DFT results

SiC (space group Cm), Sb substituting for Si (site 3 of 4), 1 in 16 by r2SCAN (remark: doubtful) → substitutional energy 4.3 eV